## Y4ScAg (P4/mmm)
r2SCAN results
ρλ figure of merit along the worst transport axis: 71.3 ×10⁻¹⁶ Ω m²
current spin polarisation P: -19 %

## Ti6P2N (C2/m)
r2SCAN results
ρλ figure of merit along the worst transport axis: 36.7 ×10⁻¹⁶ Ω m²

## Au2AgBa6 (Pnnm)
r2SCAN results
ρλ figure of merit along the worst transport axis: 68.7 ×10⁻¹⁶ Ω m²

## Pt2Pd2P (Ccc2)
r2SCAN results
ρλ figure of merit along the worst transport axis: 24.9 ×10⁻¹⁶ Ω m²

## InCu5Sc12 (Immm)
r2SCAN results
ρλ figure of merit along the worst transport axis: 69.6 ×10⁻¹⁶ Ω m²

## CaYPd6 (P-6m2)
r2SCAN results
ρλ figure of merit along the worst transport axis: 21.3 ×10⁻¹⁶ Ω m²

## In2Au2Ca (Pnma)
r2SCAN results
ρλ figure of merit along the worst transport axis: 28.2 ×10⁻¹⁶ Ω m²

## SnGaBa2N (P2_1/m)
r2SCAN+rVV10 results
ρλ figure of merit along the worst transport axis: 876 ×10⁻¹⁶ Ω m²